Simulation summary

Formula  Space group  System  Method  Remark  Result  measured
Ru3Rh  P-6m2  neutral Rh-on-Ru antisite (next to 12 Ru), 36-atom cell  r²SCAN  -  mean outward relaxation of the nearest neighbours around the defect 0.010 Å; maximum host-atom displacement 0.012 Å  -
Pb5 S4 Se1(110) surface  I4/mmm, no. 139  t_film = 5.9 Å  r²SCAN  -  calculated min. direct gap 1.689 eV  -
ZrTiN2  R-3m  -  GGA-PBE  -  DOS near E_F (about ±0.4 eV) 0.391 states/eV per atom  -
Ag1 Cr1 Se2  R3m, no. 160  -  GGA-PBE  -  highest spin magnetic moment among all atomic sites 2.799 μ_B  ordered moment 2.55 μB (for Cr, powder neutron diffraction)
Cu5 Mn1(001) surface  P2/m, no. 10  t_film = 12.7 Å  GGA-PBE  -  work function φ 4.59 eV  -
As2 Pd2 Sr1  I4/mmm, no. 139  Sn replacing As (Sn_As), 1 in every 10 substituted  r²SCAN  -  DOS near E_F (about ±0.4 eV) 0.423 states/eV per atom  -
alpha-MgCl2  R-3m  sheet, 2 layers  PBEsol+D3  -  effective mass of electrons 3.20 m_0  -
MnI2  P-3m1  -  HSEsol  not the ground state  magnetic moment per atom 1.67 μB per atom  -
Ge1 Si2(001) surface  C2/c, no. 15  d_slab = 6.5 Å, hydrogen termination  GGA-PBE  -  surface energy γ relative to the bulk crystal and gas-phase H₂ 0.151 J/m^2  -
Al1 As4 Ga3(010) surface  Cm, no. 8  t_film = 10.2 Å  HSE06@PBE  -  ionization potential (IP) 5.55 eV  -
molybdenite (MoS₂)  P6₃/mmc, no. 194  neutral Mo monovacancy (V_Mo), 24-atom host supercell  rev-vdW-DF2  doubtful: the moment doesn't fit the electron count, so bands are partly filled on this k-mesh  total magnetization of the cell 1.872 μ_B; highest spin magnetic moment among all atomic sites 0.236 μ_B  -
Cu2 Ni3(110) surface  I4/mmm, no. 139  t_film = 7.0 Å  EAM (force field)  -  specific surface energy 2.80 J/m^2  -